We ran LAK on TiGeSi$_{2}$N$_{4}$O$_{2}$ in P1, triclinic (remark: doubtful: it includes the strain energy of another functional's geometry) and found that its mixing enthalpy with respect to Cc GeSiN$_{2}$O and Cc TiSiN$_{2}$O is 10.12 meV/atom.